First-principles data

Formula  System  Method  Remark  Base-10 log of the elementary-step rate constant, in s⁻¹, from the adsorbed initial state at 300 °C  Base-10 log of the elementary-step rate constant, in s⁻¹, from the adsorbed initial state at 400 °C
α-cristobalite SiO2(101) with a single-silanol surface concentration of 4.9 × 10¹⁴ cm⁻²  reaction O-Si(NMe2)3* + H2O → O-Si(NMe2)2(OH)* + HNMe2 (co-reactant's ligand exchange; following O-H* + Si(NMe2)4 → O-Si(NMe2)3* + HNMe2; the grafted Si is bonded to one O of the surface), in-plane supercell area of 1.63 nm²  transition-state theory on HSE06-D3(BJ)//r2SCAN+rVV10 with a CCSD(T) cluster correction  r2SCAN+rVV10 missed its lab check on barriers  0.2  1.8